DFT results

Crystal & Space group & Case & Theory & Remark & Result \\
\hline
α-cristobalite SiO2(101) with a surface NH2 density of 4.9 nm⁻² & - & etch step (*O)2Si(OH)2 + H2O(g) + H2O(g) → (*O)Si(OH)3 + *OH + H2O(g) (H2O breaking the Si-O back bond, with a second H2O as the proton's relay; once the site has reacted with 1 H2O), A_cell = 1.63 nm² & HSE06-D3(BJ)//r2SCAN+rVV10 with a ωB97M-V cluster correction & r2SCAN+rVV10 missed its lab check on barriers; a higher saddle may lie on the way; a lower path may exist; the surface is metastable, as it has a lower form & activation energy E_a with respect to the adsorbed reactant state 1.14 eV; relative TS energy (separated reactants = 0) 0.10 eV; ΔE‡_rev (adsorbed products → TS) 0.66 eV \\
HfO2 & Pca21 & C on O's site next to Mg on Hf's site, charge +4, at a 4-fold site of O, C1 symmetry, local vibrational mode: the highest of 4, mainly a stretch of O-C & DFT-r2SCAN & - & kinetic energy distribution (KED) fraction for the C atom in the defect 0.71; fraction of the mode's kinetic energy on one O atom 1.27 Å from the defect C atom 0.23; mode kinetic energy fraction on O at 1.30 Å from the defect C atom (higher value of 2 such neighbors) 0.03; fraction of the mode's kinetic energy on an O atom 1.30 Å from the defect's C (smaller fraction of 2 such atoms) 0.02 \\
reaction PtCl2(CO)2* → PtCl2(CO)* + CO* on Si-terminated PtSi(011) (axes b < a < c) precovered with 3.8 N(CH3)2 per nm² & - & slab cell with a surface area of 1.58 nm² & optB88-vdW//rev-vdW-DF2 & the same calculation in rev-vdW-DF2 missed its lab check on clean surfaces' barriers; any barrier to entering the layer is left out; DFT didn't follow the whole path & E_TS relative to the gas-phase reactant -0.66 eV \\
amorphous form of Ga2O3 & - & H atom (neighbours Ga at 1.58 Å (which has 3 O), Ga at 1.73 Å (5 O); nearest O at 2.46 and 2.48 Å) at an O vacancy with one H 3.4 Å away (charge 0; as H on metal; the missing O was bonded to 3 Ga; the metals nearest to the vacant site are Ga at 2.2 Å, Ga at 2.4 Å, Ga at 2.6 Å, Ga at 3.1 Å and Ga at 3.3 Å) & HSE06 on r2SCAN geometries & not checked against measurements; a learned potential made the glass; this form is never the stable one in HSE06 & ¹H isotropic hyperfine coupling constant 9.3 MHz; ¹H A-tensor principal value (smallest by absolute value) 8.0 MHz; ¹H hyperfine interaction along the principal axis of second-strongest coupling 8.8 MHz; ¹H A-tensor principal value (largest by absolute value) 11.1 MHz \\
amorphous ternary oxide containing gallium and zinc in a mole ratio of 1 to 5 & - & Zn atom (bonded to 4 O; 3.01 Å from the defect) at an O vacancy (charge +2; the missing O was bonded to 1 Ga and 3 Zn; nearest metals Zn at 2.0 Å, Zn at 2.4 Å, Zn at 2.6 Å, Ga at 2.6 Å and Zn at 3.0 Å) & DFT-r2SCAN & not checked against measurements; a learned potential made the glass; without the cell's charged background, about 0.2 eV higher per unit of positive charge; with the core hole its sign may differ & initial-state chemical shift of the Zn 1s binding energy from its mean in the defect-free film -0.03 eV; initial-state Zn 1s core-level binding energy shift relative to the same atom in the defect-free structure 0.06 eV \\
reaction 3/2 [Cu(iPr-amd)]2(g) + 4 Al(CH3)3(g) → Cu3Al(s) + 3 Al(iPr-amd)(CH3)2(g) + 3 C2H4(g) + 3 H2(g) & - & iPr-amd: N,N'-diisopropylacetamidinate & optB88-vdW//rev-vdW-DF2 & this method missed its lab check, putting depositions too far uphill & E_elec(products) − E_elec(reactants) -3.68 eV; free energy change of the reaction at 200 °C, 1 bar of each gas -5.69 eV; free energy change of the reaction at 300 °C, 1 bar of each gas -6.03 eV; free energy change of the reaction at 400 °C, 1 bar of each gas -6.36 eV \\
amorphous ternary oxide containing indium and gallium in a mole ratio of 3 to 1 & - & O atom (neighbours Ga at 1.91 Å (which has 5 O), In at 2.07 Å (5 O), In at 2.17 Å (5 O); 2.17 Å from the defect) at an O vacancy (charge 0; the missing O was bonded to 3 In and 1 Ga; nearest metals In at 1.8 Å, In at 2.0 Å, Ga at 2.1 Å, In at 2.7 Å and Ga at 3.7 Å), spectral broadening 1 eV, measured ZnO peak used as the energy calibration standard & r2SCAN with a full core hole & such values missed their lab check; a learned potential made the glass; it may ionize in a larger cell & photon energy at which the O K-edge absorption cross section first reaches 0.25 Mb 530.92 eV; centre of gravity of the oxygen K-edge X-ray absorption spectrum over 528–548 eV 538.15 eV; O K-edge XANES peak energy (peak 1 of 4) 533.2 eV; O K-edge XAS peak position (peak 2 of 4) 536.4 eV; O K-edge XANES peak position (peak 3 of 4) 538.9 eV; X-ray absorption peak energy E_p (O K edge, 4th of 4 peaks) 546.3 eV \\
Cl at the (10-13)[1-210] symmetric tilt grain boundary in hcp Ru & - & substituting for Ru, 1.5 solute atoms per nm² & DFT-r2SCAN & - & shortest chlorine-ruthenium distance 2.35 Å; net Bader charge of the Cl solute atom -0.53 e; expansion normal to the boundary relative to the clean boundary 0.01 Å \\